First-principles data

Compound & Symmetry & Functional & Modulus of rigidity (Hill average) [GPa] & E$_{VRH}$ [GPa] & Elastic modulus C$_{11}$ [GPa] & Elastic modulus C$_{12}$ [GPa] & Elastic modulus C$_{44}$ [GPa] & observed \\
\hline
Pt & Fm-3m & PET-OMAD-S (machine-learned potential) & 39.35 & 112.5 & 296.7 & 247.0 & 53.58 & shear modulus = 61 GPa (fcc, commercial purity), Young's modulus = 170 GPa (polycrystal, wire), C11 = 346.7 GPa (fcc, 298 K), C12 = 254 GPa (fcc), C44 = 77 GPa (fcc) \\